* HfO2 (space group Pca2_1, No. 29), Hf-site Sc adjacent to O-site F, charge -1, spin 1/2, on the O site with 3 Hf at a mean 2.10 Å, about C1 symmetry, nucleus: Hf with 6 O at 2.06 to 2.34 Å and 1 F at 2.32 Å, with the most spin: r2SCAN on HSE06 geometries (remark: hardly checked against measurements for such a metal; this charge is never the stable one; the electron may be partly the host's own; the orbital term is left out, and may be large; the isotropic part lacks core polarization) isotropic component of the ¹⁷⁷Hf hyperfine tensor -2.30 MHz, axial part (A∥ − A_iso)/2 of the ¹⁷⁷Hf hyperfine tensor 4.69 MHz